Computed values

Crystal  System  Theory  Remark  Result
free-standing (001) slab of monoclinic (P21/c) Hf0.5Zr0.5O2 with 4 cation layers  alternating Hf/Zr layers, 2 substitution(s) of 2 F for one O per 27 Å² cell on each side  HSE06 on r2SCAN+rVV10 geometries  not checked against measurements; the k-mesh can miss a band edge  ionisation energy (face with the higher vacuum level) 10.51 eV; ionisation energy (face with the lower vacuum level) 10.48 eV; electron affinity (face with the higher vacuum level) 4.84 eV; electron affinity (face with the lower vacuum level) 4.81 eV; calculated band gap (counting any surface states) 5.66 eV
C54-TiSi2(111) slab with one Br atom substituted at the Ti site 4.7 Å below its Si-terminated surface  bromine atom shifts off its nominal site on relaxing, crystal axes a < b < c  r2SCAN+rVV10 on rescaled rev-vdW-DF2 geometries  the same calculation in rev-vdW-DF2 missed its lab check on pure metals; the clean surface is partly reconstructed  substitution energy (Br taken from gaseous HBr minus ½ H2, Ti returned to solid Ti) 6.48 eV